Calculated properties

## TaS2 [R-3m], Na substituting for Ta, 1 in 8
r2SCAN+D3(BJ)-ATM+SOC results
remark: doubtful: it includes the strain energy of another functional's geometry
substitution energy: 2.2 eV

## FeSi [Pm-3m], Sn substituting for Fe, 1 in 16
DFT-r2SCAN results
substitution energy: 7.3 eV

## rhombohedral ordered AlP0.5As0.5 [R3], zinc-on-aluminum substitution (site 3 of 4), substitution level 1/16
DFT-PBEsol results
substitution energy: 0.9 eV

## rhombohedral InTi2N [R3m], oxygen-on-nitrogen substitution, substitution level 1/7
DFT-r2SCAN results
substitution energy: -1.0 eV

## MoN [P3m1], Cr substituting for Mo, 1 in 18
MACE-MPA-0 (machine-learned potential) results
substitution energy: 0.0 eV

## tetragonal Ga4Zn3PtBa2 [P-4m2], aluminum-on-platinum substitution, substitution level 1/4
DFT-HSE06 results
remark: doubtful
substitution energy: 0.9 eV

## triclinic Pb2Tl2Se3 [P-1], bismuth-on-lead substitution, substitution level 1/8
rMS-RPBEl results
remark: doubtful: it includes the strain energy of another functional's geometry
substitution energy: 0.9 eV

## chalcopyrite ZnSiAs2 [I-42d], Ru substituting for Si, 1 in 8
DFT-HSE06 results
remark: doubtful: it includes the strain energy of another functional's geometry
substitution energy: 1.3 eV

## 4Hc-TaSe2 [P63mc], Sn substituting for Ta (site 1 of 2), 1 in 12
optB88-vdW results
remark: doubtful: it includes the strain energy of another functional's geometry
substitution energy: 3.5 eV

## trigonal RhKTe2 [P-3m1], ruthenium-on-rhodium substitution, substitution level 1/9
DFT-PBEsol results
substitution energy: 1.2 eV

## CaTiSb2 [R3m], Lu substituting for Ca, 1 in 7
PET-OMAD-S (machine-learned potential) results
substitution energy: 0.2 eV

## monoclinic ordered LiSn0.5Ge0.5S2 [Cm], bismuth-on-tin substitution, substitution level 1/4
DFT-r2SCAN results
substitution energy: 1.3 eV

## tetragonal Al3Pd2Nb [P4/mmm], vanadium-on-niobium substitution, substitution level 1/4
DFT (LDA) results
remark: doubtful: it includes the strain energy of another functional's geometry
substitution energy: 0.4 eV

## RbCl [R3m], Br substituting for Cl (site 2 of 2), 1 in 14
DFT-PBEsol results
substitution energy: 0.3 eV

## hexagonal AlMgCa [P-62m], indium-on-aluminum substitution (next to 6 Ca and 3 Mg), substitution level 1/9
DFT-r2SCAN results
substitution energy: -0.7 eV

## monoclinic CuPt2S4 [P2/m], zinc-on-copper substitution, substitution level 1/4
PET-MAD-S 1.6 (machine-learned potential) results
substitution energy: -0.8 eV